Calculated properties

## amorphous InGaZnO$_{4}$ cooled from the melt at 3 K/ps, Ga atom (bonded to 4 O; 3.92 Å from the defect) at an O vacancy (charge 0; the missing O was bonded to 1 Ga and 2 Zn; nearest metals Zn at 1.5 Å, Ga at 1.7 Å, Zn at 1.9 Å, Zn at 3.2 Å and Zn at 3.5 Å)
LAK on r2SCAN geometries results
remark: such values missed their lab check; a learned potential made the glass
⁷¹Ga C_Q: -14.1 MHz